Computed values

crystal & symmetry & functional & remark & energy relative to the composition-weighted average of Sn2PtS6 and Sn2PtSe6 in their C2/m forms [meV atom⁻¹] \\
\hline
monoclinic Sn2PtSe2S4 & Cm & vdW-DF-cx & doubtful: it includes the strain energy of another functional's geometry & 7.586 \\